Within PBEsol on HSE06 geometries, Ge on Si's site in alpha-quartz SiO2 in P3221 (charge -1, spin 1/2, about C1 symmetry, nucleus: O with 1 Si at 1.58 Å and 1 Ge at 1.81 Å, 1.81 Å from the atom with the most spin) (remark: a lower, rearranged state exists) is found to have an isotropic ¹⁷O hyperfine coupling a of -67.5 MHz, an axial ¹⁷O hyperfine coupling b (A∥ = a + 2b) of -3.47 MHz, a quadrupole coupling eQVzz/h of ¹⁷O of -5.88 MHz and a net spin on the atom (in its Voronoi cell) of 0.028 electrons.
Fe on Ti's site in rutile TiO2 in P42/mnm (charge 0, spin 2, about D2h symmetry, nucleus: O with 1 Fe at 1.87 Å and 2 Ti at 1.94 to 2.07 Å, 1.87 Å from the atom with the most spin, mean of 4 alike) was studied in hybrid DFT (HSE06), where its isotropic ¹⁷O hyperfine coupling a equals -4.99 MHz, its axial ¹⁷O hyperfine coupling b (A∥ = a + 2b) equals 3.35 MHz, its quadrupole coupling eQVzz/h of ¹⁷O equals -4.92 MHz, its field-gradient asymmetry η equals 0.51, its net spin on the atom (in its Voronoi cell) equals 0.034 electrons and its net s spin on the atom (in its PAW sphere) equals 0.002 electrons.
Within DD-PBE0 on HSE06 geometries, a defect pair of substitutional C on the Al site and interstitial H in alpha-Al2O3 in R-3c, rhombohedral (charge -1, spin 1/2, about C1 symmetry, nucleus: O with 3 Al at 1.75 to 1.83 Å, 2.31 Å from the atom with the most spin) (remark: this charge is never the stable one) is found to have an isotropic ¹⁷O hyperfine coupling a of -42.4 MHz, an axial ¹⁷O hyperfine coupling b (A∥ = a + 2b) of -10.1 MHz, a quadrupole coupling eQVzz/h of ¹⁷O of 3.64 MHz and a net spin on the atom (in its Voronoi cell) of 0.058 electrons.
Within hybrid DFT (HSE06), a defect pair of an O-site vacancy and a Zr-site vacancy in ordered Hf0.5Zr0.5O2 in Pc, monoclinic (polar orthorhombic phase, Hf and Zr in alternate (001) planes, charge -1, spin 1/2, on the O site with 1 Hf and 2 Zr at a mean 2.11 Å, about C1 symmetry, nucleus: O with 2 Zr at 2.07 to 2.15 Å, 1 Hf at 2.19 Å and 1 O at 2.21 Å, 2.21 Å from the atom with the most spin) (remark: this charge is never the stable one) is found to have an isotropic ¹⁷O hyperfine coupling a of -54.1 MHz, an axial ¹⁷O hyperfine coupling b (A∥ = a + 2b) of -44.8 MHz, a quadrupole coupling eQVzz/h of ¹⁷O of -3.81 MHz, a field-gradient asymmetry η of 0.21, a net spin on the atom (in its Voronoi cell) of 0.270 electrons and a net s spin on the atom (in its PAW sphere) of 0.008 electrons.
A defect pair of substitutional C on the O site and an O-site vacancy in m-ZrO2 (charge +1, spin 1/2, on the O site with 4 Zr at a mean 2.21 Å and the O site with 3 Zr at a mean 2.09 Å, about C1 symmetry, nucleus: O with 3 Zr at 2.06 to 2.14 Å, 4.44 Å from the atom with the most spin) was studied in DD-PBE0 on HSE06 geometries (remark: this charge is never the stable one), where its isotropic ¹⁷O hyperfine coupling a equals -10.0 MHz, its axial ¹⁷O hyperfine coupling b (A∥ = a + 2b) equals -2.79 MHz, its quadrupole coupling eQVzz/h of ¹⁷O equals -0.93 MHz and its net spin on the atom (in its Voronoi cell) equals 0.016 electrons.
Within DD-PBE0 on HSE06 geometries, a vacancy of O in cubic Y2O3 in Ia-3 (charge +1, spin 1/2, about C1 symmetry, nucleus: O with 4 Y at 2.21 to 2.37 Å, 2.21 Å from the atom with the most spin) is found to have an isotropic ¹⁷O hyperfine coupling a of -11.5 MHz, an axial ¹⁷O hyperfine coupling b (A∥ = a + 2b) of -3.07 MHz, a quadrupole coupling eQVzz/h of ¹⁷O of 0.85 MHz and a net spin on the atom (in its Voronoi cell) of 0.049 electrons.
Within hybrid DFT (HSE06), Mo on Hf's site in monoclinic HfO2 in P21/c (charge -3, spin 1/2, about C1 symmetry, nucleus: O with 3 Hf at 2.09 to 2.19 Å and 1 Mo at 2.17 Å, 2.17 Å from the atom with the most spin) (remark: this charge is never the stable one) is found to have an isotropic ¹⁷O hyperfine coupling a of 2.75 MHz, an axial ¹⁷O hyperfine coupling b (A∥ = a + 2b) of -3.32 MHz, a quadrupole coupling eQVzz/h of ¹⁷O of -1.40 MHz, a field-gradient asymmetry η of 0.32, a net spin on the atom (in its Voronoi cell) of 0.033 electrons and a net p spin on the atom (in its PAW sphere) of 0.006 electrons.
Li on In's site in bixbyite In2O3 in Ia-3 (charge -1, spin 1/2, on the In site with 6 O at a mean 2.19 Å, about C1 symmetry, nucleus: O with 4 In at 2.16 to 2.28 Å, 2.64 Å from the atom with the most spin) was studied in hybrid DFT (HSE06) (remark: this charge is never the stable one), where its isotropic ¹⁷O hyperfine coupling a equals -13.6 MHz, its axial ¹⁷O hyperfine coupling b (A∥ = a + 2b) equals -14.3 MHz, its quadrupole coupling eQVzz/h of ¹⁷O equals -1.13 MHz, its field-gradient asymmetry η equals 0.56, its net spin on the atom (in its Voronoi cell) equals 0.079 electrons and its net s spin on the atom (in its PAW sphere) equals 0.002 electrons.